Computed values

compound  space group  case  functional  remark  result
titanium disilicide  Cmcm  F bound to the Si vacancy, symmetry-distinct Si site of lowest energy, 3 F–Ti and 3 F–Si contacts, vacancy creation included, F₂ gas and elemental Si as reservoirs  RPBE on rescaled r²SCAN geometries  not checked against measurements  solution energy (without zero-point energy) -0.83 eV; solution energy (with zero-point energy from r2SCAN) -0.81 eV
elementary step CO* -> C* + O* on the Ni(111) surface  -  -  r²SCAN+rVV10//rev-vdW-DF2  the same calculation in rev-vdW-DF2 missed its lab check  activation barrier from the adsorbed reactant 2.79 eV; energy of the transition state relative to the gas-phase reactant 0.76 eV
OH-terminated disordered RuO₂ layer on Ru(0001) at 3.8 OH/nm², modelling native ruthenium oxide  -  reaction [C6H6N]* + HfCl4 → Cl* + [C6H6N]HfCl3 at a full inhibitor layer of aniline (bound by aniline + OH* → C6H6N* + H2O; 3.8 per nm²), 1.57 nm² surface unit cell, gas-phase pressure of 10 Pa  transition-state theory on rev-vdW-DF2//r²SCAN+rVV10  not checked against measurements; from a constrained structure, not a true saddle; its electronic state is in doubt; one patch of a glass that a learned potential made; the products lie above the transition state; with estimated vibrations  Arrhenius activation energy of the reaction from the adsorbed state (250 °C) 1.01 eV; log10 of the rate constant of the reaction from the adsorbed state in s⁻¹ (250 °C) 3.4; log10 of the reaction probability per collision (250 °C) -12.7
non-crystalline In–Ga–Zn oxide with [In]:[Ga]:[Zn] = 2:1:1  -  O atom (bonded to 2 In, 1 Ga and 1 Zn; 3.57 Å from the defect) at an O vacancy holding two H (charge 0; as two H on metals; the missing O was bonded to 1 In, 1 Ga and 2 Zn; nearest metals In at 1.9 Å, Ga at 2.0 Å, Zn at 2.1 Å, Zn at 2.2 Å and Zn at 3.6 Å)  r²SCAN  not checked against measurements; a learned potential made the glass; with the core hole its sign may differ  initial-state O 1s binding-energy shift (relative to its element's mean in the defect-free film) 0.12 eV; initial-state O 1s binding-energy shift (relative to the same atom without the defect) -0.01 eV